Simulation summary

Mn2NiGe (I-4m2)
functional: r²SCAN
formation energy from the elements: -0.20 eV/atom

Au2MoO4 (P2/c)
functional: r²SCAN
formation energy from the elements: -1.17 eV/atom

Ba3Sr4Hf6V2Sb2O17 (I4/mmm)
functional: r²SCAN
formation energy from the elements: -3.10 eV/atom

α-MnTe (P63/mmc)
functional: r²SCAN+rVV10
formation energy from the elements: -0.55 eV/atom
lab value: formation enthalpy -111.3 kJ/mol (NiAs type)

chalcopyrite-type LiPN2
functional: r²SCAN
formation energy from the elements: -0.96 eV/atom

Cu3O4 (Pm-3n)
functional: r²SCAN
formation energy from the elements: -0.51 eV/atom

ScNi2Pd4 (P2_1/m)
functional: r²SCAN
formation energy from the elements: -0.47 eV/atom

W2CuSn (P3)
functional: r²SCAN
formation energy from the elements: 0.07 eV/atom

Co12Rh3Pt (Im-3m)
functional: r²SCAN
formation energy from the elements: -0.02 eV/atom

NaSmAu5Al6 (I4mm)
functional: r²SCAN
formation energy from the elements: -0.56 eV/atom

Y3NiHfN5 (C2/m)
functional: r²SCAN
formation energy from the elements: -1.60 eV/atom

GaSi3 (Pmma)
functional: r²SCAN
formation energy from the elements: 0.11 eV/atom

CaOs2O6 (Pnma)
functional: r²SCANh
formation energy from the elements: -1.68 eV/atom

Cu2SnPS4F (C2)
functional: r²SCAN+rVV10
formation energy from the elements: -0.70 eV/atom

CoIrO3 (P-42_1m)
functional: r²SCAN+U
formation energy from the elements: -1.07 eV/atom

CaCoSi (P4/nmm)
functional: r²SCAN
formation energy from the elements: -0.48 eV/atom

ZrRh4In3 (I4/mmm)
functional: r²SCAN
formation energy from the elements: -0.69 eV/atom

MnFe3In4O12 (P63/mmc)
functional: r²SCAN+U
formation energy from the elements: -1.85 eV/atom

CsCl-type VMn
functional: r²SCAN
formation energy from the elements: -0.22 eV/atom

Cu3TaO4 (R-3)
functional: r²SCAN
formation energy from the elements: -1.54 eV/atom

KMoAsS (R3m)
functional: r²SCAN+rVV10
formation energy from the elements: -0.73 eV/atom

IrZn2Sb (Pnma)
functional: r²SCAN+rVV10
formation energy from the elements: -0.18 eV/atom

YCrNbO7 (P2_1/c)
functional: r²SCAN+rVV10
formation energy from the elements: -2.72 eV/atom

Ni2P2O7 (Cc)
functional: r²SCAN+U
formation energy from the elements: -2.07 eV/atom